Simulation summary

Compound & Case & Theory & Remark & Log10 of the reaction probability per collision from the gas (300 °C, if the layer doesn't block it) \\
\hline
CH3CH2OH* → CH2CH2OH* + H* on Mo(110) precovered with 10.7 F/nm² & slab area 1.12 × 10⁻¹⁴ cm² per cell & harmonic transition-state theory on RPBE//rev-vdW-DF2 & the layer has a lower arrangement that the search missed; the layer rearranges into a higher form than its reference, and a lower one may exist; any barrier to entering the layer is left out & -12.3 \\
the reaction Ru(EtCp)(dmpd)* → Ru(dmpd)* + (EtCp)* on Ru(0001) precovered with 10.1 H per nm² & 1.59 nm² cell, dmpd: 2,4-dimethylpentadienyl & harmonic transition-state theory on rev-vdW-DF2 & this method missed its lab check on clean surfaces' barriers; the layer rearranges into a higher form than its reference, and a lower one may exist; the search may have missed a lower arrangement of the layer; any barrier to entering the layer is left out; DFT didn't follow the whole path; the saddle is mainly another motion than the bond's breaking; may be too fast, as any rise to the separated fragments isn't counted & -6.2 \\